With RPBE, we obtain for a (1 1 1) slab of Ge₆Ru₇U₄ in Im-3m, cubic a *N₂ adsorption energy ΔE from RPBE of -0.15 eV.